Computed values

In4Sn5 intermetallic in C2/m, (010)-oriented surface, 7.2 Å slab; HSEsol (remark: doubtful); density of states within about 0.2 eV of the Fermi energy 0.259 states/eV per atom
MoMn2Al in P4/mmm, (110) surface, 6.2 Å film; DFT-PBEsol (remark: doubtful); density of states within about 0.2 eV of the Fermi energy 0.860 states/eV per atom; spin polarization near E_F -49.71 %; largest local magnetic moment (spin contribution) 1.954 Bohr magnetons